According to r2SCAN, without spin-orbit coupling, averaged at 300 K, over all directions, SrSc2Se4 in Fd-3m has a mean hole mass of 2.55 mₑ.
At the r2SCAN, averaged at 300 K, over all directions level, NaBiO₃ (sodium bismuthate) in #62 shows a mean hole mass of 5.16 mₑ.
At the r2SCAN+U+rVV10, without spin-orbit coupling, averaged at 300 K, over all directions level, MgTiF₆ (magnesium hexafluorotitanate) in #148 shows a mean hole mass of 12.75 mₑ.
At the r2SCAN+rVV10, averaged at 300 K level, CdClF in #129 shows a mean hole mass of 2.07 mₑ.